First-principles data

Q: What does rev-vdW-DF2 give for gaseous Fe2(hmds)2(NHtBu)2 (from the solid, SG P21/c, 2 formula units in the primitive cell, crystallographic disorder modelled as ordered) (remark: the crystal's bond lengths may be wrong, to judge by measurements)?
A: The μ is 0.00 D, the d_avg(Fe–N) is 1.943 Å and the mean bridged iron–iron distance is 2.448 Å.